DFT results

Calculations on Sn2WMoS8 (No. 156) with HSE06 yield a calculated bandgap of 0.30 eV.